DFT results

Task: estimate the rev-vdW-DF2 result for H2FeO2 in C2/m (remark: not the ground state).
Answer: average Fe-site bond length (6 nearest neighbors) 2.134 angstrom

Task: estimate the DFT-PBEsol result for Mg2FeTaN4 in P2/m (remark: not the ground state).
Answer: average Fe-site bond length (6 nearest neighbors) 2.054 angstrom